Calculated properties

Formula & Space group & Case & Functional & Remark & Result \\
\hline
γ′-TiNi3 & - & - & WC & without LO-TO splitting & highest zone-center phonon frequency 250 cm⁻¹ \\
Zr2Mo3Al & R-3m, rhombohedral & on the lattice of Zr2V3Al & DFT (r2SCAN) & - & resistivity at 300 K 18.2 μΩ cm \\
SbSeBr & P63mc & - & r2SCAN+D3(BJ) & - & formation energy -0.55 eV per atom \\
CrPtS2 & R-3m, rhombohedral & - & DFT (PBEsol) & - & bulk modulus 148 GPa \\
CaNiZnAl2 & I4mm & - & PET-OMat-S (machine-learned potential) & - & lowest optical phonon at the zone centre (negative if imaginary) 123.8 cm⁻¹ \\
HfGeO4 & Cmmm, orthorhombic & +1% biaxial strain in the (001) plane & DFT (r2SCAN) & - & energy relative to the unstrained cell 2.537 meV/atom; mean in-plane stress, positive in tension 4.049 GPa \\
LaAsO4 & I41/a & - & DFT (r2SCAN) & without LO-TO splitting & highest zone-center phonon frequency 830 cm⁻¹ \\
Cs5RbAu4I2 & C2/m & - & DFT (r2SCAN) & - & highest zone-centre vibration of the computed cell 89.54 cm⁻¹; energy of mixing from Cs3Au2I and Rb3Au2I in the Immm structure 0.162 meV/atom \\
Hf2RhGa & P4/mmm, tetragonal & - & hybrid DFT (HSE06) & - & calculated band gap 0.00 eV \\
Sc2BiAsO6 & R3m, rhombohedral & - & r2SCAN+D3(BJ) & - & volume 14.5 Å³ per atom \\
AuAlS2 & I-42d & - & DFT (PBEsol) & - & volume 20.4 Å³ per atom \\
Ta3NbAs4S4 & Pm, monoclinic & - & DFT (r2SCAN) & without LO-TO splitting & highest zone-center phonon frequency 358 cm⁻¹ \\